Calculated properties

## SbSe2 (C2/m, no. 12)
DD-RSH-CAM with spin-orbit coupling results
calculated DD-RSH-CAM direct–fundamental gap difference Eg,dir − Eg: 0.18 eV

## BaCa2Y6O12 (P-6, no. 174)
DD-RSH-CAM with spin-orbit coupling results
calculated DD-RSH-CAM direct–fundamental gap difference Eg,dir − Eg: 0.00 eV

## double perovskite Sr2ScTaO6 (P21/c, no. 14)
DD-RSH-CAM with spin-orbit coupling results
calculated DD-RSH-CAM direct–fundamental gap difference Eg,dir − Eg: 0.04 eV

## Zn3BeS4 (I-42m, no. 121)
DD-RSH-CAM with spin-orbit coupling results
calculated DD-RSH-CAM direct–fundamental gap difference Eg,dir − Eg: 0.00 eV

## cubic BAs (F-43m)
DD-RSH-CAM with spin-orbit coupling results
calculated DD-RSH-CAM direct–fundamental gap difference Eg,dir − Eg: 2.22 eV

## Zn2SnSe4 (I-4, no. 82)
DD-RSH-CAM with spin-orbit coupling results
calculated DD-RSH-CAM direct–fundamental gap difference Eg,dir − Eg: 0.00 eV

## fergusonite LuNbO4
DD-RSH-CAM with spin-orbit coupling results
calculated DD-RSH-CAM direct–fundamental gap difference Eg,dir − Eg: 0.11 eV

## monoclinic GaAlO3 (C2/m)
DD-RSH-CAM with spin-orbit coupling results
calculated DD-RSH-CAM direct–fundamental gap difference Eg,dir − Eg: 0.06 eV

## AlSiCN (P3m1, no. 156)
DD-RSH-CAM results
calculated DD-RSH-CAM direct–fundamental gap difference Eg,dir − Eg: 0.81 eV

## CuInSeS (Cc, no. 9)
DD-RSH-CAM with spin-orbit coupling results
calculated DD-RSH-CAM direct–fundamental gap difference Eg,dir − Eg: 0.00 eV

## NaGeTaO5 (C2/c)
DD-RSH-CAM with spin-orbit coupling results
calculated DD-RSH-CAM direct–fundamental gap difference Eg,dir − Eg: 0.00 eV

## Cu2ZnSiTe2S2 (C2, no. 5)
DD-RSH-CAM with spin-orbit coupling results
calculated DD-RSH-CAM direct–fundamental gap difference Eg,dir − Eg: 0.00 eV